{"formula": "LaRhBi intermetallic", "sg": "#62", "xc": "PBEsol", "net magnetic moment [μB per atom]": 0.0}
{"formula": "BaSc₂Se₄ (barium scandium selenide)", "sg": "#62", "xc": "r2SCAN+rVV10", "net magnetic moment [μB per atom]": 0.0}
{"formula": "Mg₃Pd intermetallic", "sg": "#185", "xc": "r²SCAN", "net magnetic moment [μB per atom]": 0.0}
{"formula": "LaCrSe₃ (lanthanum chromium selenide)", "sg": "#62", "xc": "r2SCAN+rVV10", "net magnetic moment [μB per atom]": 0.0}
{"formula": "Tl₂Ti₂O₇ (thallium titanium oxide)", "sg": "#227", "xc": "r2SCAN+rVV10", "net magnetic moment [μB per atom]": 0.0}
{"formula": "BaAuSn", "sg": "Imm2", "xc": "r²SCAN", "net magnetic moment [μB per atom]": 0.0}
{"formula": "MgIrGa", "sg": "Pnma", "xc": "r²SCAN", "net magnetic moment [μB per atom]": 0.0}
{"formula": "AuCu3-type YPt₃", "xc": "PBE", "net magnetic moment [μB per atom]": 0.0}
{"formula": "NiPd₂Al₃ intermetallic", "sg": "#65", "xc": "r²SCAN", "net magnetic moment [μB per atom]": 0.0}
{"formula": "Ca₃Ni₅In intermetallic", "sg": "#164", "xc": "PBE", "net magnetic moment [μB per atom]": 0.0}
{"formula": "Ge1 I2 La2", "sg": "#166", "xc": "r2SCAN+rVV10", "net magnetic moment [μB per atom]": 0.0}
{"formula": "OsRh₂Ir₂ intermetallic", "sg": "#194", "xc": "r²SCAN", "net magnetic moment [μB per atom]": 0.0}